Calculated properties

* MnCuAuZn (space group No. 216): r²SCAN second-order elastic constant C$_{11}$ 127 GPa, second-order elastic constant C$_{12}$ 125 GPa, second-order elastic constant C$_{44}$ 67.8 GPa
* NiPdGa (space group P4/nmm): r²SCAN Ni 3d electron count per atom (filled states) 8.9, occupied Ni 3d band centre relative to E$_F$ -1.54 eV, Pd 4d electron count per atom (filled states) 9.3, occupied Pd 4d band centre relative to E$_F$ -3.06 eV, Ga 4s electron count per atom (filled states) 1.2, occupied Ga 4s band centre relative to E$_F$ -7.19 eV